Computed values

Compound	Space group	System	Theory	Remark	Fermi-contact hyperfine coupling a for silicon-29 [MHz]	²⁹Si anisotropic HFCC A$_{aniso}$ (A∥ = A$_{iso}$ + 2A_aniso) [MHz]
diamond cubic Si	Fd-3m	interstitial Ta, charge +1, spin 1, about C3v symmetry, nucleus: Si with 4 Si at 2.35 to 2.44 Å and 1 Ta at 2.75 Å, 2.75 Å from the atom with the most spin, mean of 3 alike	r2SCAN on HSE06 geometries	the ground state is unsure; sensitive to the k-mesh; the isotropic part lacks core polarization	-8.35	-7.31